{"formula": "SrAg2 intermetallic", "sg": "#74", "xc": "r2SCAN", "total magnetic moment per atom [μB/atom]": 0.00}
{"formula": "Cs24Pr7CrO24", "sg": "Cm", "xc": "r2SCAN0", "remark": "4f moments left out; the magnetic order is undecided", "total magnetic moment per atom [μB/atom]": 0.02}
{"formula": "Ba2Nb15O32", "sg": "R-3", "xc": "r2SCAN", "total magnetic moment per atom [μB/atom]": 0.02}
{"formula": "YSc4Zr", "sg": "Amm2", "xc": "PBEsol", "total magnetic moment per atom [μB/atom]": 0.00}
{"formula": "SrP2O6", "sg": "#14", "xc": "HSE06", "total magnetic moment per atom [μB/atom]": 0.00}
{"formula": "magnesium cadmium sulfide MgCdS2", "sg": "#115", "xc": "r2SCAN", "total magnetic moment per atom [μB/atom]": 0.00}
{"formula": "Mg2VO3", "sg": "I4/mmm", "xc": "HSE06", "total magnetic moment per atom [μB/atom]": 0.00}
{"formula": "Nd5Ir2Pb intermetallic", "sg": "#140", "xc": "r2SCAN", "remark": "4f moments left out; the magnetic order is undecided", "total magnetic moment per atom [μB/atom]": 0.07}
{"formula": "Pd2Ag4Zn intermetallic", "sg": "#139", "xc": "r2SCAN", "total magnetic moment per atom [μB/atom]": 0.00}
{"formula": "zirconium nickel silicide Zr3Ni4Si4", "sg": "#71", "xc": "r2SCAN", "total magnetic moment per atom [μB/atom]": 0.00}
{"formula": "YPdIn5 intermetallic", "sg": "#123", "xc": "r2SCAN", "total magnetic moment per atom [μB/atom]": 0.00}
{"formula": "yttrium copper telluride Y7Cu3Te12", "sg": "#1", "xc": "r2SCAN+rVV10", "total magnetic moment per atom [μB/atom]": 0.00}
{"formula": "rhodium boride Rh18B11", "sg": "#1", "xc": "r2SCAN", "total magnetic moment per atom [μB/atom]": 0.00}
{"formula": "dysprosium iridium silicide DyIrSi", "sg": "#62", "xc": "r2SCAN", "remark": "4f moments left out", "total magnetic moment per atom [μB/atom]": 0.00}
{"formula": "mercury beryllium telluride Hg3BeTe4", "sg": "#121", "xc": "r2SCAN+rVV10", "total magnetic moment per atom [μB/atom]": 0.00}
{"formula": "ilmenite-type ZnTiO3", "sg": "R-3", "xc": "r2SCAN+U", "total magnetic moment per atom [μB/atom]": 0.00}
{"formula": "Bi3VO7", "sg": "P-1", "xc": "r2SCAN", "total magnetic moment per atom [μB/atom]": 0.00}
{"formula": "La2Fe2Co15 intermetallic", "sg": "#166", "xc": "r2SCAN", "total magnetic moment per atom [μB/atom]": 1.61}
{"formula": "iron aluminum germanide Fe6AlGe", "sg": "#166", "xc": "r2SCAN", "total magnetic moment per atom [μB/atom]": 1.83}
{"formula": "Ta3Si2N", "sg": "#213", "xc": "r2SCAN", "total magnetic moment per atom [μB/atom]": 0.00}
{"formula": "neodymium tantalum oxide Nd3TaO7", "sg": "#20", "xc": "r2SCAN", "remark": "4f moments left out", "total magnetic moment per atom [μB/atom]": 0.00}
{"formula": "Sc3Te2S", "sg": "#71", "xc": "r2SCAN", "total magnetic moment per atom [μB/atom]": 0.00}
{"formula": "ZnAg2SiTe4", "sg": "#82", "xc": "r2SCAN", "total magnetic moment per atom [μB/atom]": 0.00}
{"formula": "double perovskite MoMgBa2O6", "xc": "r2SCAN+U", "total magnetic moment per atom [μB/atom]": 0.00}